First-principles data

Calculations on PbZrO3(011) (Pbam) on ScAlN2(100) (Pmc21) [wurtzite (11-20)] with r²SCAN+rVV10 yield a work of separation of 1.91 J/m², a shortest distance across of 1.96 Å and an interface dipole of 1.94 eV.